Calculations on a Sn₇GeO₁₆(010) slab (Immm, #71) with r²SCAN yield a surface energy of 1.26 J/m².
Calculations on AlSi₂ON₃ (P2₁/m, #11) (temperature: 300, grain: 20) with r²SCAN yield a lattice thermal conductivity in its best direction at 300 K by the Boltzmann equation in r2SCAN of 195.81 W/(m K), a mean lattice thermal conductivity with one isotope of each element at 300 K by the Boltzmann equation in r2SCAN of 120.81 W/(m K), a share of the heat-carrying phonons' scattering that is by four-phonon collisions at 300 K by the Boltzmann equation in r2SCAN of 2.5 %, a free path beyond which half of the heat is carried at 300 K by the Boltzmann equation in r2SCAN of 164.9 nm, a lattice thermal conductivity along a at 300 K by the Boltzmann equation in r2SCAN of 76.06 W/(m K) and a lattice thermal conductivity along b at 300 K by the Boltzmann equation in r2SCAN of 195.81 W/(m K).
Calculations on Ga₂SnSe₃ (P3m1, #156) with r²SCAN yield a density of 4.79 g/cm³, an energy above competing phases of 34 meV/atom and a cohesive energy of 3.33 eV/atom.
With r2SCAN+rVV10, we obtain for chalcopyrite BeCN₂ a magnetic moment of 0.00 μB per atom.
With r2SCAN+rVV10, we obtain for LiHfFeAs (F4̄3m, #216) a magnetic moment of 0.00 μB per atom.
Calculations on a Cs₄Si₄Te₃Se₇(110) slab (Cc, #9) with r2SCAN+rVV10 yield a surface energy of 0.22 J/m².
Calculations on KSbS2 (C2/c) with r2SCAN+rVV10 yield a volume of 28.6 Å³ per atom.
Calculations on CsNiO2 (P1) with r2SCAN+U yield a density of 4.39 g/cm³.
With r²SCAN, we obtain for ScAl₁₈N₁₇ (P3m1, #156) a volume of 11.0 Å³ per atom.
Calculations on Mg₂Hg₂Te₃I₂ (I4̄m2, #119) with rev-vdW-DF2 yield a formation energy of -0.56 eV per atom.
With r²SCAN, we obtain for Gd₂Fe₃Ni₇ (Cmmm, #65) a volume of 14.0 Å³ per atom.
With r²SCAN, we obtain for niobium monoselenide (NbSe) (R3̄m, #166) a shear modulus of 51 GPa and a Young's modulus of 131 GPa.
With Boltzmann equation in r2SCAN, we obtain for Cu₂ZnSnSe₂S₂ (Fmm2, #42) a share of the lattice thermal conductivity that is tunnelling between modes at 300 K by the Boltzmann equation in r2SCAN of 1.64 %, a ratio of the best direction's lattice thermal conductivity to the worst's at 300 K by the Boltzmann equation in r2SCAN of 1.32, a lattice thermal conductivity in its worst direction at 300 K by the Boltzmann equation in r2SCAN of 6.22 W/(m K), a mean width of the phonons, as a share of their frequency, at 300 K by the Boltzmann equation in r2SCAN of 2.41 % and a mean lattice thermal conductivity in r2SCAN at 300 K of 7.2 W/(m K).
Calculations on Pd₂Se₂S (Pmmn, #59) with r2SCAN+rVV10 yield a shear modulus of 15 GPa and a Young's modulus of 40 GPa.
With r²SCAN, we obtain for a Ba₃Ir₂O₉(0001) slab (P6₃/mmc, #194) an ionization energy of 4.81 eV.
With r2SCAN+rVV10, we obtain for Cd₄BeSe₅ (I4̄, #82) a magnetic moment of 0.00 μB per atom.
With r2SCAN, with independent particles, we obtain for Ba₄CoOs₂O₁₂ (R3̄m, #166) a film's extinction coefficient k at 248 nm of 0.43 and a film's refractive index n at 248 nm of 1.65.
Calculations on KMo₂O₄ (P1̄, #2) with HSE06 yield a formation energy of -1.88 eV per atom.
Calculations on CuBe₂BS₄ (I4̄, #82) (carriers: electrons) with a model fitted to full electron-phonon transport (PBEsol, on bands fitted to HSE06's, with spin-orbit coupling) yield a best power factor with electrons, as a mean over directions, by a model fitted to full matrix elements of 21 μW/(cm K²).
Calculations on Ba₂AgBiTi₄O₁₂ (Amm2, #38) with r2SCANh yield a calculated band gap of 3.47 eV.
With r²SCAN, we obtain for a Ti₂NbC₂(111̄) slab (C2/c, #15) a surface energy of 2.48 J/m².
Calculations on Pt₃SeS₂ (C2/c, #15) (temperature: 300) with Boltzmann equation in r2SCAN yield a mean lattice thermal conductivity at 300 K by the Boltzmann equation in r2SCAN of 39.11 W/(m K), a lattice thermal conductivity in its worst direction at 300 K by the Boltzmann equation in r2SCAN of 37.99 W/(m K), a ratio of the best direction's lattice thermal conductivity to the worst's at 300 K by the Boltzmann equation in r2SCAN of 1.07, a mean width of the phonons, as a share of their frequency, at 300 K by the Boltzmann equation in r2SCAN of 0.29 % and a share of the lattice thermal conductivity that is tunnelling between modes at 300 K by the Boltzmann equation in r2SCAN of 0.30 %.
Calculations on Ba₆Zn₂Ga (Fmmm, #69) with optB86b-vdW yield a volume of 41.0 Å³ per atom.
Calculations on Sn₃Ge (Pmn2₁, #31) (temperature: 300, bands: hse06, doping: 20) with Boltzmann transport at a constant relaxation time (r2SCAN's bands fitted to HSE06's, with spin-orbit coupling) yield a Seebeck coefficient with 10²⁰ holes per cm³ at 300 K from the bands alone of 57 μV/K, a conductivity mass with 10²⁰ holes per cm³ at 300 K of 0.29 mₑ, a complexity factor with 10²⁰ holes per cm³ at 300 K of 1.7, a peak power factor with holes at 300 K for 10 fs of 3.2 μW/(cm K²), a peak power factor with holes at 300 K for 10 fs along the best axis of 4.8 μW/(cm K²) and a ratio of the best axis's peak power factor with holes at 300 K to the worst axis's at that doping of 2.3.